When GaLaO₄Rb₂ [I-4] is calculated with r2SCAN, the hole effective mass mh* in the (001) plane is 4.6 m0 and the mh* along c is 17 m0.